{"formula": "cubic CuRhZr₂", "sg": "Fm3̄m, No. 225", "case": "(110) surface", "xc": "RPBE", "RPBE adsorption energy of CO [eV]": -1.91}
{"formula": "orthorhombic Cu₇PbSr₈F₃₂", "sg": "Immm, No. 71", "xc": "r²SCAN+U", "rigidity modulus [GPa]": 26, "Young's modulus (Y) [GPa]": 70}
{"formula": "La2NiPt", "sg": "Amm2", "xc": "r²SCAN", "net magnetization [μB/atom]": 0.00}
{"formula": "orthorhombic Ru₂CaSrO₆", "sg": "Pmc2₁, No. 26", "xc": "r²SCAN", "ΔHf [eV/atom]": -2.05}